Q: What does rev-vdW-DF2 give for the W(CH3)F5 adsorbate on W(110) (remark: some starts fell apart, so it may be short-lived)?
A: The shortest bond from adsorbate W to surface W is 2.61 Å, the nearest-neighbour C_ads–W_surf distance is 2.54 Å, the nearest-neighbour H_ads–W_surf distance is 2.05 Å, the nearest-neighbour F_ads–W_surf distance is 2.06 Å, the intramolecular W–C bond length of the adsorbed species is 2.21 Å and the intramolecular C–H bond length of the adsorbed species is 1.20 Å.